Computed values

Task: estimate the r²SCAN result for PdPt3S8 (space group C2/m).
Answer: average nearest-neighbor distance around Pt (CN = 6) 2.400 Å and average nearest-neighbor distance around Pd (CN = 6) 2.416 Å

Q: What does r²SCAN give for monoclinic barium platinate (space group C2/m)?
A: The average nearest-neighbor distance around Pt (CN = 6) is 2.042 Å.